Computed values

At the r2SCAN + spin-orbit coupling level, C₁₅H₁₄BrNO₂ (P1̄, #2) shows a spin-orbit-induced spin splitting in the valence band of 0.00 meV, a valence-band spin-splitting constant of 0.00 eV Å, a spin-orbit-induced spin splitting in the conduction band of 0.00 meV and a spin-splitting coefficient α for conduction electrons of 0.00 eV Å.
At the r2SCAN + spin-orbit coupling level, C₁₀H₁₀N₈ (P2₁/c, #14) shows a spin-orbit-induced spin splitting in the valence band of 0.00 meV, a valence-band spin-splitting constant of 0.00 eV Å, a spin-orbit-induced spin splitting in the conduction band of 0.00 meV and a spin-splitting coefficient α for conduction electrons of 0.00 eV Å.
At the r2SCAN + spin-orbit coupling level, C₇H₁₆N₂O₄ (P2₁, #4) shows a spin-orbit-induced spin splitting in the valence band of 6 meV and a spin-orbit-induced spin splitting in the conduction band of 0.00 meV.
At the r2SCAN + spin-orbit coupling level, LiNaTeF₆ (P4₂nm, #102) shows a spin-orbit-induced spin splitting in the valence band of 1 meV, a spin-orbit-induced spin splitting in the conduction band of 12 meV and a spin-splitting coefficient α for conduction electrons of 0.06 eV Å.